ωB97X-D3(BJ) run on vapor-phase conversion of CuCl into CuHCl2 via HCl oxidative addition finished: Hirshfeld atomic charge on copper in reactant 1 = 0.42 e, length of the chlorine–hydrogen bond that reacts in the second reactant = 1.28 Å, Mayer bond order of the second reactant's reacting chlorine–hydrogen bond = 0.99, charge on the chlorine centre in the second reactant by Hirshfeld partitioning = -0.13 e